DFT results

## Al adatom on bare TiC(100)
r²SCAN+rVV10 results
shortest adatom–C bond length at the global-minimum site: 1.98 Å
adatom z coordinate at its ground-state site, with the clean surface's topmost atom at z = 0: 2.09 Å
QTAIM (Bader) charge at the minimum-energy site: 0.75 e
adatom local spin magnetic moment, magnitude, by Hirshfeld analysis at the energetically most favorable site: 0.00 μ_B